Computed values

Formula & Method & Remark & Formation energy [eV] \\
\hline
threefold-coordinated oxygen vacancy adjacent to Mg in polar HfO₂ at Δμ(O) = −3 eV & VASP (HSE06 single points, Freysoldt) & Fermi level 2 eV below the conduction edge & 1.99 \\